Calculated properties

Li₅NI₂ (space group Immm, no. 71) | DFT-r2SCAN (remark: doubtful) | hole mass (harmonic mean over directions) 3.401 m_e
CsTaOBr2Cl2 (space group C2) | r2SCAN+D3(BJ)-ATM (remark: doubtful) | hole mass (harmonic mean over directions) 1.369 m_e
CuLiNaPS₄ (space group I4̄, no. 82) | DFT-PBEsol (remark: doubtful) | hole mass (harmonic mean over directions) 1.442 m_e
Al₂GaInSb₂As₂ (space group Cm, no. 8) | DFT (LDA) (remark: doubtful: the gap is so narrow that the bands may be inverted) | hole mass (harmonic mean over directions) 0.062 m_e
HgInF₃ (space group Pm3̄m, no. 221) | DFT-r2SCAN (remark: doubtful) | hole mass (harmonic mean over directions) 0.837 m_e
Cs2POF5 (space group I4mm) | DFT (LDA) (remark: doubtful) | hole mass (harmonic mean over directions) 2.778 m_e
Ca₂LiNaSbP (space group Pm, no. 6) | DFT-PBEsol (remark: doubtful) | hole mass (harmonic mean over directions) 1.278 m_e
SrGeN₂O₈ (space group C2/m, no. 12) | DFT-r2SCAN (remark: doubtful) | hole mass (harmonic mean over directions) 1.634 m_e
Sr₂Ba₄Te₃S₃ (space group Cm, no. 8) | DFT-r2SCAN | hole mass (harmonic mean over directions) 0.500 m_e | energy of mixing from Ba2SrS3 and Ba2SrTe3 in the P-3m1 structure 61.68 meV/atom
PbHg2ZnSe4 (space group Pm) | BEEF-vdW (remark: doubtful: the gap is so narrow that the bands may be inverted) | hole mass (harmonic mean over directions) 0.814 m_e
Mg₅SSe₄ (space group Immm, no. 71) | mBJ | hole mass (harmonic mean over directions) 0.669 m_e
Zn₃HgBeS₃Te₂ (space group Cm, no. 8) | DFT-PBEsol | hole mass (harmonic mean over directions) 0.378 m_e | shear modulus (Hill average) 28.42 GPa | Young's modulus (Hill average) 74.18 GPa | Poisson's ratio (Hill average) 0.305 | longitudinal speed of sound in a polycrystal 4.239 km/s
SnSrP₂O₈ (space group P3̄, no. 147) | vdW-DF3-opt1 | hole mass (harmonic mean over directions) 1.953 m_e
TiSi3C4 (space group P3m1) | GLLB-SC | hole mass (harmonic mean over directions) 0.819 m_e
Au₂RbCsTe₂Se₄ (space group C2, no. 5) | DFT-PBEsol | hole mass (harmonic mean over directions) 0.416 m_e | shear modulus (Hill average) 8.46 GPa | Young's modulus (Hill average) 21.99 GPa | highest zone-centre vibration of the computed cell 230.2 cm⁻¹ | energy of mixing from CsAuTeSe2 and RbAuTeSe2 in the C2/c structure 1.970 meV/atom | Poisson's ratio (Hill average) 0.299
GaY₂Sc₃N₆ (space group P6̄m2, no. 187) | r2SCAN+D3(BJ) | hole mass (harmonic mean over directions) 0.377 m_e
TiSn₂O₄ (space group P3̄m1, no. 164) | DFT-PBEsol | hole mass (harmonic mean over directions) 1.590 m_e | shear modulus (Hill average) 25.91 GPa | Young's modulus (Hill average) 70.02 GPa | elastic constant C11 88.17 GPa | elastic constant C12 54.22 GPa
Pb₂Cs₂Br₃Cl₃ (space group Cm, no. 8) | vdW-DF-cx | hole mass (harmonic mean over directions) 0.872 m_e
SnMgTe₂ (space group P3m1, no. 156) | BEEF-vdW | hole mass (harmonic mean over directions) 0.643 m_e | shear modulus (Hill average) 12.62 GPa | Young's modulus (Hill average) 32.98 GPa | elastic constant C11 51.38 GPa | elastic constant C12 19.38 GPa
ZnMg₃Se₄ (space group I4̄2m, no. 121) | DFT-r2SCAN | hole mass (harmonic mean over directions) 0.495 m_e
Nb₂KCsO₆ (space group R3m, no. 160) | M11-L (remark: doubtful) | hole mass (harmonic mean over directions) 2.059 m_e
BaCsBr₃ (space group R3̄c, no. 167) | r2SCAN+rVV10 | hole mass (harmonic mean over directions) 1.319 m_e
Zn₃PbSSe₃ (space group Pmm2, no. 25) | DFT-PBEsol (remark: doubtful) | hole mass (harmonic mean over directions) 0.673 m_e
SnCdTeO₆ (space group P312, no. 149) | BEEF-vdW | hole mass (harmonic mean over directions) 4.322 m_e | shear modulus (Hill average) 42.84 GPa | Young's modulus (Hill average) 112.5 GPa | elastic constant C11 224.2 GPa | elastic constant C12 109.7 GPa
K3TaS2Se2 (space group Fmm2) | r2SCAN+D3(BJ) | hole mass (harmonic mean over directions) 1.131 m_e
KCsSb₂O₄ (space group C2, no. 5) | OFR2 (remark: doubtful: it relaxed to a cell whose proportions differ from the given one's by over 8%) | hole mass (harmonic mean over directions) 2.546 m_e
HgMgS₂ (space group R3̄m, no. 166) | SCAN+rVV10 | hole mass (harmonic mean over directions) 1.028 m_e
Ga₂AlK₃O₆ (space group C2/m, no. 12) | DFT-r2SCAN (remark: doubtful) | hole mass (harmonic mean over directions) 1.673 m_e
Ba₂H₂BrCl₃ (space group Pm, no. 6) | N12 (remark: doubtful) | hole mass (harmonic mean over directions) 1.646 m_e
AuRb₃I₂ (space group Immm, no. 71) | DFT-PBEsol | hole mass (harmonic mean over directions) 3.359 m_e | shear modulus (Hill average) 5.19 GPa | Young's modulus (Hill average) 13.44 GPa | Poisson's ratio (Hill average) 0.295 | longitudinal speed of sound in a polycrystal 2.050 km/s
KN₃ (space group R3̄m, no. 166) | rMS-RPBEl | hole mass (harmonic mean over directions) 2.900 m_e
NbCd₂YO₆ (space group R3, no. 146) | GAM | hole mass (harmonic mean over directions) 2.264 m_e